At the transition-state theory on HSE06-D3(BJ)//r2SCAN+rVV10 level, the reaction Mo(CO)6 → MoC6O6(NH2)* (in which the surface's Si-N bond parts, with what it took from the surface in brackets) at a full inhibitor layer of CF3COOH (bound by CF3COOH + NH2* → C2O2F3* + NH3; 3.4 per nm²), less one molecule per cell, on amorphous Si3N4 with 4.3 NH2 and 4.3 NH per nm² (1.16 nm² cell, gas at 10 Pa) (remark: not checked against measurements; its edge-sharing tetrahedra may be unusually reactive; one patch of a glass that a learned potential made; the slab has a lower form; with estimated vibrations) shows a decadic logarithm of the rate coefficient in s⁻¹ for reaction out of the adsorbed state at 250 °C of -9.7.
According to transition-state theory on rev-vdW-DF2//r2SCAN+rVV10, the reaction O-H* + MoO2Cl2 → O-MoO2Cl* + HCl at a full inhibitor layer of butylphosphonic acid (bound by BuPO3H2 + OH* → PC4H10O3* + H2O; 3.4 per nm²), less one molecule per cell, on amorphous SiO2 with 4.1 OH per nm² (1.45 nm² cell, gas at 10 Pa) (remark: not checked against measurements; an unconfirmed saddle; one patch of a glass that a learned potential made; the slab has a lower form; with estimated vibrations) has a decadic logarithm of the rate coefficient in s⁻¹ for reaction out of the adsorbed state at 400 °C of 5.2.
According to transition-state theory on rev-vdW-DF2//r2SCAN+rVV10, the reaction O-H* + Mo(cht)(CO)3 → O-Mo(CO)3(cht·H)* (Mo(cht)(CO)3 = tricarbonyl(cycloheptatriene)molybdenum) on a-Al2O3 with a surface OH coverage of 7.2 per nm² (1.11 nm² cell, gas at 10 Pa) (remark: this method missed its lab check on sticking probabilities; a lower path may exist; one patch of a glass that a learned potential made; the slab has a lower form; with estimated vibrations) has a decadic logarithm of the rate coefficient in s⁻¹ for reaction out of the adsorbed state at 250 °C of 0.3.
According to transition-state theory on rev-vdW-DF2//r2SCAN+rVV10, the reaction [C5H4N]* + Ru(EtCp)2 → EtCp* + [C5H4N]Ru(EtCp)* (Ru(EtCp)2 = bis(ethylcyclopentadienyl)ruthenium) at a full inhibitor layer of pyridine (bound by pyridine → C5H4N* + ½ H2; 4.7 per nm²) on pristine W(110) (1.48 nm² cell, gas at 10 Pa) (remark: not checked against measurements; from a constrained structure, not a true saddle; with estimated vibrations) has a decadic logarithm of the rate coefficient in s⁻¹ for reaction out of the adsorbed state at 250 °C of -42.6.
According to transition-state theory on optB88-vdW//r2SCAN+rVV10, the reaction Ru(dmbd)(CO)3 → Ru(dmbd)(CO)3* (between the inhibitors; Ru(dmbd)(CO)3 = tricarbonyl(2,3-dimethylbutadiene)ruthenium) at a full inhibitor layer of (dimethylamino)trimethylsilane (bound by SiMe3(NMe2) → SiC5H14N* + ½ H2; 1.9 per nm²) on pristine Ru(0001) (1.57 nm² cell, gas at 10 Pa) (remark: not checked against measurements; from a constrained structure, not a true saddle; the inhibitors move aside, over an unknown barrier; the top may be a constrained point on the way into the layer; with estimated vibrations) has a decadic logarithm of the rate coefficient in s⁻¹ for reaction out of the adsorbed state at 250 °C of 1.3.
According to transition-state theory on rev-vdW-DF2//r2SCAN+rVV10, the reaction Hf(NMe2)4 → Hf(NMe2)3* + NMe2* (Hf(NMe2)4 = tetrakis(dimethylamido)hafnium) at a full inhibitor layer of diethyl sulfide (bound by Et2S → C4H9S* + ½ H2; 2.7 per nm²), less one molecule per cell, on pristine Cu(111) (1.48 nm² cell, gas at 10 Pa) (remark: not checked against measurements; an unconfirmed saddle; the inhibitors move aside, over an unknown barrier; with estimated vibrations) has a decadic logarithm of the rate coefficient in s⁻¹ for reaction out of the adsorbed state at 250 °C of -1.6.
At the transition-state theory on ωB97M-V//r2SCAN+rVV10 level, the reaction Si-H* + Ru(tmm)(CO)3 → Si-Ru(CO)3(tmm·H)* (Ru(tmm)(CO)3 = tricarbonyl(trimethylenemethane)ruthenium) on Si0.5Ge0.5(100)-(2×1), with one H on each dimer atom (1.22 nm² cell, gas at 10 Pa) (remark: r2SCAN+rVV10 missed its lab check on sticking probabilities; from a constrained structure, not a true saddle; one random arrangement of the alloy; with estimated vibrations) shows a decadic logarithm of the rate coefficient in s⁻¹ for reaction out of the adsorbed state at 250 °C of -7.9.
According to transition-state theory on HSE06-D3(BJ)//r2SCAN+rVV10, the reaction [C6H13S]* + Hf(NMe2)4 → NMe2* + [C6H13S]Hf(NMe2)3 (Hf(NMe2)4 = tetrakis(dimethylamido)hafnium) at a full inhibitor layer of hexanethiol (bound by HexSH + OH* → C6H13S* + H2O; 4.2 per nm²) on a-HfO2 with a surface OH coverage of 6.7 per nm² (1.19 nm² cell, gas at 10 Pa) (remark: not checked against measurements; from a constrained structure, not a true saddle; one patch of a glass that a learned potential made; the constraint may raise the top; the products lie above the transition state; with estimated vibrations) has a decadic logarithm of the rate coefficient in s⁻¹ for reaction out of the adsorbed state at 250 °C of -13.5.
At the transition-state theory on rev-vdW-DF2//r2SCAN+rVV10 level, the reaction O-H* + Ru(EtCp)2 → O-Ru(EtCp)* + EtCpH (Ru(EtCp)2 = bis(ethylcyclopentadienyl)ruthenium) at a full inhibitor layer of aniline (bound by aniline + OH* → C6H6N* + H2O; 2.7 per nm²) on a-TiO2 with a surface OH coverage of 4.1 per nm² (1.46 nm² cell, gas at 10 Pa) (remark: not checked against measurements; one patch of a glass that a learned potential made; with estimated vibrations) shows a decadic logarithm of the rate coefficient in s⁻¹ for reaction out of the adsorbed state at 250 °C of -12.0.
According to transition-state theory on optB88-vdW//r2SCAN+rVV10, the reaction [C5H7O2]* + MoO2Cl2 → Cl* + [C5H7O2]MoO2Cl* at a full inhibitor layer of acetylacetone (enol) (bound by Hacac + OH* → C5H7O2* + H2O; 3.0 per nm²), less one molecule per cell, on hydroxylated monoclinic ZrO2(-111), with 4.5 bridging OH per nm² (1.33 nm² cell, gas at 10 Pa) (remark: not checked against measurements; the reference layer relaxed to a lower form; with estimated vibrations) has a decadic logarithm of the rate coefficient in s⁻¹ for reaction out of the adsorbed state at 400 °C of 4.7.
According to transition-state theory on optB88-vdW//r2SCAN+rVV10, the reaction MoCl5 → MoCl4* + Cl* at a full inhibitor layer of methanesulfonic acid (bound by MeSO3H → CH3SO3* + ½ H2; 5.9 per nm²), less one molecule per cell, on pristine Mo(110) (1.54 nm² cell, gas at 10 Pa) (remark: not checked against measurements; a higher saddle may lie on the way; an unconfirmed saddle; each molecule is taken to wait as the bound ion; the adsorbed precursor is ionized, so this holds only at about one per cell; the reference layer relaxed to a lower form; with estimated vibrations) has a decadic logarithm of the rate coefficient in s⁻¹ for reaction out of the adsorbed state at 400 °C of -5.1.
According to transition-state theory on HSE06-D3(BJ)//r2SCAN+rVV10, the reaction Cl* + Si2H6 → SiH3* + SiH3Cl on Si(100)-2×1:Cl, with a single Cl on every dimer atom (1.18 nm² cell, gas at 10 Pa) (remark: r2SCAN+rVV10 missed its lab check on sticking probabilities; a higher saddle may lie on the way; a lower, reacted state exists; the saddle covers only part of the step; with estimated vibrations) has a decadic logarithm of the rate coefficient in s⁻¹ for reaction out of the adsorbed state at 250 °C of -11.2.
At the transition-state theory on ωB97M-V//r2SCAN+rVV10 level, the reaction O-H* + PH3 → O-PH2* + H2 on amorphous Si2N2O functionalized with NH2 at 1.7/nm², OH at 3.4/nm² and NH at 3.4/nm² (1.18 nm² cell, gas at 10 Pa) (remark: r2SCAN+rVV10 missed its lab check on sticking probabilities; its edge-sharing tetrahedra may be unusually reactive; one patch of a glass that a learned potential made; the slab has a lower form; with estimated vibrations) shows a decadic logarithm of the rate coefficient in s⁻¹ for reaction out of the adsorbed state at 250 °C of -16.3.
At the transition-state theory on HSE06-D3(BJ)//r2SCAN+rVV10 level, the reaction Hf(OiPr)4 → Hf(OiPr)3* + OiPr* (with further changes of bonds; Hf(OiPr)4 = tetraisopropoxohafnium) on Cu2O(100) with 5.6 bridging OH per nm² (a model of copper's native oxide) (1.43 nm² cell, gas at 10 Pa) (remark: r2SCAN+rVV10 missed its lab check on sticking probabilities; a lower path may exist; crowded by its periodic images; includes a rearrangement of the surface; with estimated vibrations) shows a decadic logarithm of the rate coefficient in s⁻¹ for reaction out of the adsorbed state at 250 °C of 7.1.